Formula; Space group; Functional; Result
AgH4F5; I41/a, #88; r2SCAN; "shortest H–F bond length 0.97 Å; shortest Ag–F bond length 2.56 Å"
GdNi4B; P6/mmm, #191; r2SCAN; "real part of the dielectric function at 633 nm -4.7; imaginary permittivity ε″ at 633 nm 25"
Na2N2F; R-3m; r2SCAN; "net magnetization 0.063 T; Fermi-level spin polarization -47 %"
Mg6Ir2Pt; P-3m1, #164; r2SCAN; "N(EF) including spin-orbit coupling 0.21 per eV per atom; cohesive energy including spin-orbit coupling 3.56 eV/atom"
Ba2AgWO6; C2/m, #12; HSE06; largest absolute integrated magnetization in any Ag atomic sphere 0.52 Bohr magnetons
Sr2Ir3O8; C2/m; r2SCAN; "main component Vzz of the EFG tensor at Sr -5.10 ×10²¹ V/m²; (Vxx − Vyy)/Vzz at the Sr site 0.49; unsigned quadrupole coupling constant (QCC) of Sr 37.6 MHz; Sr NQR frequency ν_NQR (highest line) 6.15 MHz"
C4H20I8N2O4Sb2; P21/c; HSE06; calculated bandgap energy 2.6 eV
Hf4FeCoP2; Pm, #6; r2SCAN; "d ln μ/d ln V of the magnetic moment μ 2.25; bulk modulus 164 GPa"
Hf5NbIn2; I4/mmm, #139; r2SCAN; "Hf 5d PDOS per atom integrated over occupied states 3.0; hafnium 5d band centre (filled states only, Fermi level at zero) -1.77 eV; Nb 4d PDOS per atom integrated over occupied states 4.2; niobium 4d band centre (filled states only, Fermi level at zero) -1.87 eV; In 5s PDOS per atom integrated over occupied states 1.0; indium 5s band centre (filled states only, Fermi level at zero) -6.21 eV"
CaIr4Ge6; I-42m; r2SCAN; "shortest Ir–Ge bond length 2.40 Å; shortest Ca–Ir bond length 3.06 Å"
ordered Hf0.75Zr0.25Se2; R-3m, #166; r2SCAN+rVV10; bulk modulus B0 33 GPa
C11H12N2O3S; P-1, #2; r2SCAN+rVV10; hole effective mass along the a axis 13 m_e
Sc5ZrAl3; P63/mcm, #193; r2SCAN; "mean Bader effective charge QB of Sc 1.23 e; mean Bader effective charge QB of Zr 0.47 e; mean Bader effective charge QB of Al -2.21 e"
NbNiP2; Pnma, #62; r2SCAN; bulk modulus B0 184 GPa
CuInAl4Se8; C2, #5; r2SCAN shifted to the HSE06 gap; "long-wavelength limit of the optical refractive index n∞ 2.42; ion-clamped dielectric constant 5.86; index of refraction at 589 nm 2.58; optical anisotropy Δn in the long-wavelength limit 0.018; birefringence at a wavelength of 589 nm 0.021; E_onset (direct absorption, α = 1/μm) 2.29 eV"
Y2CoC4; Ibam, #72; r2SCAN; "Y 4d PDOS per atom integrated over occupied states 1.9; yttrium 4d band centre (filled states only, Fermi level at zero) -3.91 eV; Co 3d PDOS per atom integrated over occupied states 7.7; cobalt 3d band centre (filled states only, Fermi level at zero) -2.47 eV; C 2p PDOS per atom integrated over occupied states 3.2; carbon 2p band centre (filled states only, Fermi level at zero) -5.09 eV"